r²SCAN gives Ga3NiY (space group Pnma) a compression modulus of 100 GPa.
r²SCAN gives ZrSb (space group P63/mmc) a compression modulus of 98 GPa.
r2SCAN+rVV10 gives stannite SnHgCu2Se4 a compression modulus of 63 GPa.
r²SCAN gives Ga4CoFe2 (space group C2/m) a compression modulus of 120 GPa.
r²SCAN gives Ti2LaBaO6 (space group P4/mmm) a compression modulus of 189 GPa.
r²SCAN predicts that Hf6ON2 (space group P-31m) has a compression modulus of 189 GPa.
r²SCAN predicts that ZnMg2P2 (space group P3m1) has a compression modulus of 71 GPa.
r2SCAN+rVV10 gives In8Sr19N7 (space group Fm-3m) a compression modulus of 42 GPa.